DFT results

| compound | symmetry | theory | result |
|---|---|---|---|
| C3H16As2N2O8 | No. 15 | r2SCAN+rVV10 | effective mass of holes at 17° to the c-axis 25 m₀; hole effective mass along [010] 43 m₀ |
| C30H38N6O4 | P-1 | r2SCAN+rVV10 | mh at 9° to the (100) plane normal 11 m₀; mh* (3° from b) 22 m₀ |
| CaSF | No. 64 | DFT (r2SCAN) | hole effective mass along [010] 0.42 m₀; mh* along c 0.44 m₀ |
| wurtzite manganese(II) oxide | - | r2SCAN+U | m* of holes parallel to the (001) plane 1.8 m₀; mh* along c 21 m₀ |
| Rb2CsBAs2 | No. 15 | r2SCAN+rVV10 | hole band mass in a direction inclined at 16° to [100] 1.2 m₀; hole effective mass at 16° from the normal to the ab plane 1.8 m₀; hole effective mass along [010] 3.4 m₀ |
| CuSrBaO3 | No. 44 | DFT (r2SCAN) | hole effective mass along [010] 0.25 m₀ |
| MnSrTl2Cl6 | No. 148 | r2SCAN+U+rVV10 | m* of holes parallel to the (001) plane 21 m₀ |
| KInSb | C2/m | r2SCAN+rVV10 | mh* at 8° from [10−1] 0.27 m₀; mh* at 12° from [101] 1.0 m₀; hole effective mass along [010] 1.2 m₀ |
| RhGaSr3O6 | No. 167 | DFT (r2SCAN) | m* of holes parallel to the (001) plane 10 m₀; mh* along c 1.5 m₀ |
| Pu2AgO8 | No. 12 | DFT (r2SCAN) | hole effective mass along [010] 2.3 m₀; hole effective mass along a 2.7 m₀ |
| Cs3Rb2I5 | C2/m | r2SCAN+rVV10 | mh at 19° to the (100) plane normal 2.7 m₀; hole effective mass along [010] 2.8 m₀; effective mass of holes at 19° to the c-axis 3.2 m₀ |
| Cr3Co2KS8 | No. 12 | DFT (r2SCAN) | effective mass of holes at 9° to the c-axis 3.0 m₀; hole effective mass along [010] 3.2 m₀; mh at 9° to the (100) plane normal 6.8 m₀ |